DFT results

When the (100) surface of Co2NiAl5 in I4mm (4.0 Å film) is calculated with DFT (PBEsol), the computed band gap is 0.0 eV.
We ran HSE06 hybrid DFT on a film with its surfaces parallel to the (001) planes of ZrMnGe (about 14 Å thick (on the ordered crystal's own axes), with Ta for the outermost Zr) and found that its computed band gap is 0.0 eV.
When ZrRuCoGa in F-43m, no. 216 is calculated with HSE06 hybrid DFT (remark: doubtful), the computed band gap is 0.3 eV.
When the (001) surface of RbFeS2 in C2/c (7.2 Å film) is calculated with DFT (PBEsol) (remark: doubtful: the gap is so narrow that the bands may be crossed or inverted), the computed band gap is 0.0 eV.